Computed values

[PET-OMat-S (machine-learned potential)] PdPt2SbTe [P2_1/m, No. 11]: atomic volume = 21.0 Å^3/atom
[DFT-PBEsol] PtPbH6 [R-3m, No. 166]: atomic volume = 9.7 Å^3/atom
[r2SCAN+D3(BJ)] LiAgIn2Se4 [I-4, No. 82]: atomic volume = 26.7 Å^3/atom
[HSE12s] ZrTi2MoZn2 [Cmmm, No. 65]: atomic volume = 16.7 Å^3/atom
[DFT-PBEsol] KVN2 [Fd-3m, No. 227]: atomic volume = 17.3 Å^3/atom
[DFT-PBEsol] TiV2Ge2 [P4/mbm, No. 127]: atomic volume = 14.2 Å^3/atom
[PET-OMat-S (machine-learned potential)] KYNiCl6 [P312]: atomic volume = 29.3 Å^3/atom
[MACE-MPA-0 (machine-learned potential)] Ag2SbInSe4 [Ama2, No. 40]: atomic volume = 30.5 Å^3/atom